Calculated properties

We ran r2SCAN+rVV10 on CuCd2GaSe4 in I-4 and found that its net magnetic moment μ is 0.00 μB per atom.